Simulation summary

Crystal	Symmetry	Method	Remark	Result
HS<sub>2</sub>Sc	#36	HSE06 hybrid DFT	-	calculated direct band gap 2.84 eV; calculated E<sub>g</sub>^SOC 2.28 eV
AsRbSn	#156	HSE06 hybrid DFT	-	calculated direct band gap 0.74 eV; calculated E<sub>g</sub>^SOC 0.68 eV; calculated smallest same-k valence-to-conduction gap with SOC 0.71 eV
Cd<sub>2</sub>K<sub>3</sub>O<sub>6</sub>Rh	#12	HSE06 hybrid DFT	-	calculated direct band gap 1.05 eV
KLiTe<sub>3</sub>Th	#63	HSE06 hybrid DFT	-	calculated direct band gap 2.32 eV; calculated E<sub>g</sub>^SOC 1.92 eV; calculated smallest same-k valence-to-conduction gap with SOC 2.09 eV
Hf2N2Te	Immm	HSE06 hybrid DFT	-	calculated direct band gap 1.65 eV; calculated E<sub>g</sub>^SOC 1.55 eV; calculated smallest same-k valence-to-conduction gap with SOC 1.62 eV
Pr3AsS5Cl2	Cc	HSE06 hybrid DFT	4f levels left out	calculated direct band gap 3.13 eV
GeO<sub>8</sub>P<sub>2</sub>Pb	#15	r2SCAN meta-GGA	-	calculated direct band gap 4.89 eV; calculated E<sub>g</sub>^SOC 4.44 eV
MnS<sub>3</sub>Zn<sub>2</sub>	#9	HSE06 hybrid DFT	-	calculated direct band gap 3.46 eV
Bi<sub>2</sub>IO<sub>4</sub>Y	#123	GW (G0W0 from r2SCAN)	-	calculated direct band gap 3.23 eV; spectral weight of the quasiparticle peak at the VBM 0.79; quasi-particle pole strength at the conduction band bottom 0.82; calculated E<sub>g</sub>^SOC 2.29 eV; calculated smallest same-k valence-to-conduction gap with SOC 2.56 eV
TiVO4	Cm	HSE06 hybrid DFT	-	calculated direct band gap 2.81 eV
Cs2GdScSe4	P-3m1	HSE06 hybrid DFT	-	calculated direct band gap 2.44 eV
Br<sub>3</sub>Nd<sub>2</sub>	#12	HSE06 hybrid DFT	4f levels left out	calculated direct band gap 1.09 eV
LaOSbZn	#166	HSE06 hybrid DFT	-	calculated direct band gap 0.96 eV; calculated E<sub>g</sub>^SOC 0.64 eV; calculated smallest same-k valence-to-conduction gap with SOC 0.73 eV
Br<sub>6</sub>Cs<sub>2</sub>MnV	#225	r2SCAN+U+rVV10	-	calculated direct band gap 2.15 eV
AlAuLiY	#216	HSE06 hybrid DFT	-	calculated direct band gap 1.41 eV; calculated E<sub>g</sub>^SOC 0.45 eV; calculated smallest same-k valence-to-conduction gap with SOC 1.36 eV
AcAtH<sub>2</sub>	#164	HSE06 hybrid DFT	-	calculated direct band gap 3.72 eV; calculated E<sub>g</sub>^SOC 2.41 eV; calculated smallest same-k valence-to-conduction gap with SOC 3.05 eV
As<sub>4</sub>CdGa<sub>2</sub>Sn	#121	GW (G0W0 from HSE06)	-	calculated direct band gap 0.77 eV; spectral weight of the quasiparticle peak at the VBM 0.76; quasi-particle pole strength at the conduction band bottom 0.78; calculated E<sub>g</sub>^SOC 0.67 eV; calculated smallest same-k valence-to-conduction gap with SOC 0.67 eV
Ba<sub>2</sub>F<sub>10</sub>Zn<sub>3</sub>	#12	HSE06 hybrid DFT	-	calculated direct band gap 7.06 eV; calculated E<sub>g</sub>^SOC 7.00 eV
MnTi3(PO4)6	R3	HSE06 hybrid DFT	-	calculated direct band gap 0.60 eV
Cl<sub>4</sub>I<sub>2</sub>K<sub>2</sub>Mo	#12	HSE06 hybrid DFT	-	calculated direct band gap 1.27 eV
SrPd(PO4)2	P-3	HSE06 hybrid DFT	-	calculated direct band gap 3.43 eV; calculated E<sub>g</sub>^SOC 3.30 eV
Ba<sub>4</sub>S<sub>2</sub>SeTe	#10	GW (G0W0 from r2SCAN)	-	calculated direct band gap 3.27 eV; spectral weight of the quasiparticle peak at the VBM 0.78; quasi-particle pole strength at the conduction band bottom 0.81; calculated E<sub>g</sub>^SOC 3.11 eV; calculated smallest same-k valence-to-conduction gap with SOC 3.11 eV
BGd<sub>3</sub>O<sub>3</sub>S<sub>3</sub>	#2	HSE06 hybrid DFT	-	calculated direct band gap 2.43 eV
BaCaSn	#62	GW (G0W0 from r2SCAN)	-	calculated direct band gap 0.81 eV; spectral weight of the quasiparticle peak at the VBM 0.71; quasi-particle pole strength at the conduction band bottom 0.72; calculated E<sub>g</sub>^SOC 0.71 eV; calculated smallest same-k valence-to-conduction gap with SOC 0.77 eV